Simulation summary

DFT-r2SCAN predicts that Ca<sub>2</sub>YCuS<sub>4</sub> (#38) has an E<sub>form</sub> of -2.02 eV/atom. PBE against the same mixture predicts that VO (vanadium monoxide) (#59) (compare: mixture) has a ΔE<sub>PBE</sub> vs. competing-phase mixture of 183 meV per atom.